Calculated properties

CoFeCl₃I [P1], lattice fixed to that of CuCoCl₃I by HSE06 → max. atomic spin moment ms 3.579 Bohr magnetons
MnK₂Cl₄Br₂ [I4/mmm], +2.4% uniaxial strain parallel to [001] by r2SCAN → max. atomic spin moment ms 3.077 Bohr magnetons